Computed values

Compound	Symmetry	Method	Energy to lift an f electron into the empty bands, in the Hubbard-I limit [eV]
YbCu2Ge2	I4/mmm	DFT (PBEsol)	6.6
YbAuHg	P-62m	DFT (PBEsol)	0.3